Computed values

When CuZnSSe (space group P3m1) (-2% biaxial strain in the (10-10) plane) is calculated with SevenNet-l3i5 (machine-learned potential), the cell volume per atom is 20.1 Å³ per atom.